DFT results

rVV10 run on Sn2HfS2Se4 [P3m1], P at the S position (next to 3 Hf), on 1 of 8 sublattice sites finished: energy of substitution = 2.41 eV
HSE06 run on TiZr5HfN7 [Cm], O at the N position (site 6 of 7), on 1 of 21 sublattice sites finished: energy of substitution = -1.31 eV
OFR2 run on Cr2Y2C3 [C2/m], B at the C position (3-fold site), on 1 of 12 sublattice sites (remark: doubtful: it includes the strain energy of another functional's geometry) finished: energy of substitution = 0.41 eV
rev-vdW-DF2 run on Al3Pd5 [Pbam], Sn at the Pd position (next to 6 Al and 7 Pd), on 1 of 20 sublattice sites (remark: doubtful: it includes the strain energy of another functional's geometry) finished: energy of substitution = 2.16 eV
SOGGA run on ZnCu5Sc6 [Cmmm], Hf at the Sc position (next to 7 Cu, 6 Sc and 1 Zn), on 1 of 18 sublattice sites (remark: doubtful: it includes the strain energy of another functional's geometry) finished: energy of substitution = 0.36 eV
PBEsol run on HfVGa [I4/mmm], Mn substituting for V, 1 in 10 finished: energy of substitution = 0.04 eV
rev-vdW-DF2 run on GaRh7 [Fm-3m], In at the Ga position, on 1 of 4 sublattice sites (remark: doubtful: it includes the strain energy of another functional's geometry) finished: energy of substitution = 0.68 eV
MACE-MPA-0+D3(BJ) (machine-learned potential) run on InGaSe2 [Pmma], Tl substituting for In, 1 in 8 finished: energy of substitution = 0.69 eV
r²SCAN run on CoMnGe [P6_3/mmc], Rh at the Co position, on 1 of 12 sublattice sites (remark: doubtful) finished: energy of substitution = -0.70 eV
MS1 run on TiAg3NaTe4 [P-43m], Mg at the Ag position, on 1 of 12 sublattice sites (remark: doubtful: it includes the strain energy of another functional's geometry) finished: energy of substitution = -0.67 eV
OFR2 run on Mn2B [I4/mcm], Co substituting for Mn, 1 in 16 (remark: doubtful: it includes the strain energy of another functional's geometry) finished: energy of substitution = 0.04 eV
MACE-MPA-0 (machine-learned potential) run on A15 Mo3Ge [Pm-3n], Co at the Ge position, on 1 of 8 sublattice sites finished: energy of substitution = 0.89 eV
r²SCAN run on InPdCoHf [F-43m], Cu at the Pd position, on 1 of 8 sublattice sites (remark: doubtful: it includes the strain energy of another functional's geometry) finished: energy of substitution = 1.26 eV
r2SCAN+D3(BJ) run on rhombohedral BiBaO3 [R-3], Se at the O position, on 1 of 18 sublattice sites (remark: doubtful: it includes the strain energy of another functional's geometry) finished: energy of substitution = 2.94 eV
HSE06 run on CuBa2O3 [Immm], As at the O position (next to 2 Cu), on 1 of 15 sublattice sites (remark: doubtful: the cells may differ in a second way, such as a distortion that only some of them made, so their differences needn't come from the stated change) finished: energy of substitution = 3.84 eV
r²SCAN run on Au6MgBa2Si [R-3m], Pd at the Au position, on 1 of 18 sublattice sites finished: energy of substitution = -0.16 eV
r²SCAN run on Al3CoSc4 [P4/mmm], Ir at the Co position, on 1 of 4 sublattice sites finished: energy of substitution = -1.70 eV
r²SCAN run on Co2La5Te [Fmmm], Ni at the Co position, on 1 of 8 sublattice sites (remark: doubtful: it includes the strain energy of another functional's geometry) finished: energy of substitution = -1.02 eV
PBEsol run on GaNi2La2 [P4/mbm], Co at the Ni position, on 1 of 12 sublattice sites finished: energy of substitution = 0.55 eV
r²SCAN run on In2ScNaCl6 [R3], Cd at the In position (site 2 of 2), on 1 of 8 sublattice sites finished: energy of substitution = 1.16 eV
PBEsol run on lautite (CuAsS) [Pnma], P at the As position, on 1 of 16 sublattice sites finished: energy of substitution = -0.17 eV
MACE-MPA-0 (machine-learned potential) run on Co3Mn2Ge [P-3m1], Sb at the Ge position, on 1 of 6 sublattice sites finished: energy of substitution = 0.66 eV
r2SCAN+SOC run on Cu2C3S3 [P-1], Pb at the S position (site 1 of 3), on 1 of 12 sublattice sites (remark: doubtful: it includes the strain energy of another functional's geometry) finished: energy of substitution = 1.89 eV
r²SCAN run on MnRb2Se2 [Ibam], Na at the Rb position, on 1 of 12 sublattice sites (remark: not the ground state) finished: energy of substitution = 0.59 eV
r²SCAN run on SrAg6F8 [R-3], O substituting for F (7-fold site), 1 in 24 finished: energy of substitution = 2.65 eV
r2SCAN+D3(BJ)-ATM run on Mg2Ge3O8 [P6_3mc], Zn at the Mg position (4-fold site), on 1 of 4 sublattice sites finished: energy of substitution = 2.62 eV
HSE06 run on Ni2HfSi2 [P4/nmm], Zr at the Hf position, on 1 of 8 sublattice sites (remark: doubtful: it relaxed to a cell whose proportions differ from the given one's by over 8%) finished: energy of substitution = -0.37 eV
PET-OMat-S (machine-learned potential) run on Ga2MoTi3 [P4/mmm], In at the Ga position, on 1 of 8 sublattice sites finished: energy of substitution = 0.73 eV
HSE06 run on RhTi2N [R-3m], C at the N position, on 1 of 7 sublattice sites finished: energy of substitution = 1.52 eV
SCAN+rVV10 run on SnHfS3Te [P3m1], P at the S position (site 1 of 3), on 1 of 12 sublattice sites (remark: doubtful: it includes the strain energy of another functional's geometry) finished: energy of substitution = 2.37 eV
HSE06 run on tetragonal CuSrO2, Ge at the Cu position, on 1 of 8 sublattice sites (remark: doubtful) finished: energy of substitution = -2.02 eV
r²SCAN run on Y2PtSi3 [P6/mmm], Ti substituting for Y (next to 12 Si), 1 in 8 (remark: doubtful) finished: energy of substitution = 2.31 eV